First-principles data

At the B3LYP-D4/C-PCM level, the second transition state in the aqueous cleavage of the Si-O bond of SiF3-OSi(OH)3 (a cluster model of SiO2) by OH⁻ with N(CH3)4⁺ (3 further explicit waters, etchant at 1 mol/L, its parts already together, associative path; at this point: Si-O forms) shows a d(Si–O) for the bond to the leaving group of 1.696 angstrom, an imaginary frequency (absolute value) of 82 cm⁻¹, an internuclear distance of the nascent Si–O bond of 3.011 angstrom and a bond angle between the attacking and departing groups of 83 deg. At the r2SCAN level, an O atom (bonded to 1 In and 2 Ga at 1.84 to 2.27 Å) in amorphous oxide with a metal composition of In:Ga:Zn = 1:2:1 (defect-free, quenched sample 3) (remark: such values missed their lab check; a learned potential made the glass) shows a C_Q(¹⁷O) of 4.38 MHz and an asymmetry parameter of the nuclear quadrupole interaction of 0.26. According to HSE06, a single C-for-B substitution adjacent to adsorbed atomic hydrogen in a monolayer of hexagonal BN in vacuum (remark: not checked against measurements) has a binding energy (neutral defects, positive = bound) of 3.59 eV. According to r2SCAN, B-doped wurtzite AlN (8.33% of cations replaced), dopants in full columns along [0001] (stress-free, Al44B4N48 cell) has a static dielectric constant in the c-plane, strain-clamped of 8.15 and a static k value along c at fixed strain of 9.46. According to HSE06 on r2SCAN geometries, an O atom (neighbours Ga at 1.94 Å (which has 4 O), In at 2.14 Å (5 O), In at 2.16 Å (6 O), In at 2.25 Å (6 O); 3.78 Å from the defect) at interstitial H (charge -1; as H on metal; nearest metals In at 1.9 Å, Ga at 2.0 Å, Ga at 2.1 Å, Ga at 2.8 Å and Zn at 3.4 Å) in amorphous oxide with a metal composition of In:Ga:Zn = 4:2:3 (remark: such values missed their lab check; a learned potential made the glass; usually not the lowest form at this charge) has a C_Q(¹⁷O) of 3.73 MHz and an asymmetry parameter of the nuclear quadrupole interaction of 0.17. At the PBEsol level, yttrium-doped Hf0.5Zr0.5O2, monoclinic P21/c polymorph, 6.25% cation-site substitution, 1.56% of O sites vacant as compensation (clamped to the polar phase's (001) plane at +2% biaxial strain, in its own lowest orientation, one quasi-random Hf15Zr15Y2O63 cell) (remark: not checked against measurements) shows a relative energy with respect to the ferroelectric Pca2_1 film of -77.2 meV per formula unit. According to transition-state theory on r2SCAN+rVV10, the reaction Al (adatom) + In (top layer) → Al (top layer) + In (adatom) (an adatom's exchange into the top layer) on clean InP(110) (1.47 nm² cell) (remark: not checked against measurements) has a lg(k/s⁻¹) at 400 °C of 6.9, a lg(k/s⁻¹) at 550 °C of 8.0 and a lg(k/s⁻¹) at 700 °C of 8.7. At the transition-state theory on r2SCAN+rVV10 level, the reaction Si-O + NH3 → Si-NH2 + H-O of one molecule with one Si-O bond in Si27C18O45H54 model of organosilicate glass (SiCOH) with a methyl-to-silicon ratio of 2:3 (at one 1.63 Å bond picked for a low product, with the attacked Si bonded to 3 O and 1 C, and the leaving O to 2 Si at an angle of 138° to the bond) (remark: not checked against measurements; the glass is a bond-switching model; may be several orders of magnitude too high; rough, as the saddle's unstable mode wasn't resolved; no tunnelling or back reaction) shows a log10 of the rate constant in s⁻¹ from the pre-reaction complex at 25 °C of 2.5 and a log₁₀ k_eff (effective rate per bond in s⁻¹, equilibrium with 1 bar gas, 25 °C) of -13.0.